HSE06+SOC gives n-type carriers in rubidium copper oxide (Rb3CuO2) (P2_1/c) a Seebeck coefficient at 300 K and a carrier concentration of 1e+18 cm⁻³ of -449 μV/K, a Seebeck coefficient at 300 K and a carrier concentration of 1e+19 cm⁻³ of -255 μV/K, a Seebeck coefficient at 300 K and a carrier concentration of 1e+20 cm⁻³ of -92 μV/K and a Seebeck coefficient at 300 K and a carrier concentration of 1e+21 cm⁻³ of -14 μV/K.